formula  symmetry  theory  remark  result
FeBiTe  P21/c  PBEsol  doubtful: the cells may differ in a second way, such as a distortion that only some of them made, so their differences needn't come from the stated change; without LO-TO splitting  ω_max(Γ) 286 cm-1
ScVO4  Cmcm  r2SCAN  -  electron effective mass m* 1.15 m_0
CaBi2TiO6  R3  MACE-MPA-0 (machine-learned potential)  -  atomic volume 14.7 Å^3/atom
BaPdGa  P-6m2  WC  -  wavenumber of the lowest-lying optical phonon at the Brillouin zone centre (negative if imaginary) 75.04 cm-1